monoclinic ZrO$_{2}$ [P2$_{1}$/c], point defect Cr$_{Zr}$, charge +1, spin 1/2, about C1 symmetry, nucleus: Zr with 7 O at 2.03 to 2.30 Å, 3.13 Å from the atom with the most spin; PBEsol on HSE06 geometries (remark: hardly checked against measurements for such a metal; the isotropic part lacks core polarization); Zr-91 spin-dipolar hyperfine constant A$_{dip}$ (A∥ = A$_{iso}$ + 2A_dip): -2.46 MHz
HfZrO4 [Pc], Al on Hf's site next to Sc on Hf's site, polar orthorhombic phase, Hf and Zr in alternate (001) planes, charge -1, spin 1/2, about C1 symmetry, nucleus: Zr with 7 O at 2.02 to 2.33 Å, 2.33 Å from the atom with the most spin; DD-PBE0 on HSE06 geometries (remark: this charge is never the stable one; the isotropic part lacks core polarization); Zr-91 spin-dipolar hyperfine constant A$_{dip}$ (A∥ = A$_{iso}$ + 2A_dip): -0.47 MHz
AlN, Hf$_{Al}$–Zr$_{Al}$ pair, charge +1, spin 1/2, about C1 symmetry, nucleus: Zr with 4 N at 2.04 to 2.10 Å, part of the defect and with the most spin; PBEsol on HSE06 geometries (remark: hardly checked against measurements for such a metal; the orbital term is left out, and may be large; the isotropic part lacks core polarization); Zr-91 spin-dipolar hyperfine constant A$_{dip}$ (A∥ = A$_{iso}$ + 2A_dip): -25.3 MHz